Calculated properties

crystal, symmetry, case, functional, remark, result
Al substituting for Cu at the metastable form of the coincidence interface of Al-terminated θ-CuAl2(001) with N-terminated WC-type TaN(0001), -, "one antisite atom per 1.08 nm², matched at 3:15 surface cells, rotated by 15°, TaN strained by 0.1% and -3.7%", GGA-PBEsol, "the same calculation in r2SCAN missed its lab check; an idealized interface, with no sites tried inside the TaN; the clean interface may be only metastable; a lower structure may exist; the fracture surfaces are metastable; the conductor would break within itself first", Rice-Wang change in the work of separation per antisite atom (negative if embrittling) (antisite atom on the CuAl2 fracture surface) 0.09 eV
4H-SiC, P63mc, "Zn on Si's site, in its lowest form at each charge", r²SCAN, not checked against measurements, "relaxation volume (charge -2, Fermi level at the valence band top) 5.5 Å³; relaxation volume (charge -2, Fermi level at the conduction band bottom) 4.8 Å³; slope of the formation energy with tensile biaxial strain in the (001) plane (charge -2, Fermi level at the valence band top) -76 meV/%; slope of the formation energy with tensile strain under uniaxial stress along [100] (charge -2, Fermi level at the valence band top) -30 meV/%"
α-quartz SiO2, P3221, "B on Si's site next to interstitial Cu, charge +1, spin 1/2, about C1 symmetry, nucleus: Si with 4 O at 1.58 to 1.65 Å, 2.78 Å from the atom with the most spin", PBEsol on HSE06 geometries, the isotropic part lacks core polarization, isotropic ²⁹Si hyperfine coupling a 4.84 MHz; axial ²⁹Si hyperfine coupling b (A∥ = a + 2b) 0.67 MHz
gas-phase reaction GeCl3(NEt2) → GeCl3 + NEt2, -, -, a collision-limit estimate on ωB97M-V//PBE0-D3(BJ), not checked against measurements, log10 of an upper bound on the high-pressure rate constant in s⁻¹ (200 °C) -12.6; log10 of an upper bound on the high-pressure rate constant in s⁻¹ (300 °C) -6.9; log10 of an upper bound on the high-pressure rate constant in s⁻¹ (400 °C) -3.0
reaction CO* → C* + O* on Si-terminated CoSi2(111) precovered with 16.1 Si per nm², -, cell cross-section 1.12 nm^2, harmonic transition-state theory on rev-vdW-DF2, this method missed its lab check on clean surfaces' barriers; the surface itself rearranges, "log10 of the backward rate constant in s⁻¹ (300 °C, per site at unit coverages) -1.1"
gas-phase dissociative electron attachment e⁻ + RuMeCl2 → RuMeCl + Cl⁻, -, -, CCSD(T)//ωB97X-D3(BJ), not checked against measurements; a ground state's spin is unsure, thermochemical threshold energy at 0 K 0.10 eV
a Ga dangling bond (backed by two As and one O) near the interface of Al2O3 on Ga-terminated GaAs(001), -, "0.8 Å into the GaAs from interface 1, the upper cation-terminated (001) face of GaAs against Al2O3, total charge 0, reaction: Ga• + H2O → Ga-OH + H", LC-ωPBE, "one path at one site in one model; the released atom ends up bonded, not free; an end point may not be fully relaxed; more than one step, with one saddle converged; not checked against measurements", energy of the transition state relative to the neutral dangling bond alone and H2O in the gas 0.44 eV
V_O centre in the near-interface region of the SiO2/4H-SiC(11-20) system, -, "site in the amorphous SiO2 film, 0.6 Å off interface 1, CN = 2 (Si)", HSE, one site in one model; this method missed its lab check, effective correlation energy U (charge +1) 0.13 eV
clean (001)-oriented C54 TiSi2 surface, -, "surface Ti atom (bonded to H and 7 Si, and to C of the adsorbate; 0.1 Å below the adsorbate-free surface's top heavy atom) beside reacted Ta(NtBu)(NEt2)3 (split into C12H29N3Ta (on Si and Ti) and C4H10N (on Si and Ti)), θ = 0.64 nm⁻²", RPBE ΔSCF on r2SCAN+rVV10 geometries, "its lab check passed, but had no case like this; the thin slab distorts; the surface is metastable, as it has a lower form; its calibration, in a metal, may not carry over; other products may be lower", "core-level Ti 2p3/2 binding energy (from the Fermi level, calibrated to one measured line) 453.61 eV"
elementary step N(CH3)2* + O* → CH3NCH2* + OH* on W(110), -, -, RPBE//rev-vdW-DF2, -, activation barrier from the separately adsorbed reactants 1.40 eV
F-43m InAs host with germanium incorporated at 1.56% of the indium lattice positions (2.8×10²⁰ cm⁻³), -, "periodic dopant array, charge state q = 0, cell fixed to the undoped r2SCAN+rVV10 lattice, no SOC", LAK on r2SCAN geometries, the same calculation in HSE06 missed its lab check; the sampled k-points may miss some valleys, rise of the absorption edge (undoped host with as many electrons in jellium) 1.149 eV; optical effective mass (undoped host with as many electrons in jellium) 0.242 m_e; unscreened plasma energy (undoped host with as many electrons in jellium) 1.26 eV
BaPt5, P6/mmm, r2SCAN structure, HSE06 + Boltzmann transport with a constant relaxation time, the same calculation in r2SCAN missed its lab check on Hall coefficients for a constant mean free path; the mean Hall coefficient's sign depends on the scattering that is assumed; may not be converged, ordinary weak-field Hall coefficient at 295 K (negative if electron-like) (field along a) 1.12 ×10⁻¹⁰ m³/C; ordinary weak-field Hall coefficient at 295 K (negative if electron-like) (field along c) 3.21 ×10⁻¹⁰ m³/C; ordinary weak-field Hall coefficient at 295 K (negative if electron-like) (averaged over directions) 1.82 ×10⁻¹⁰ m³/C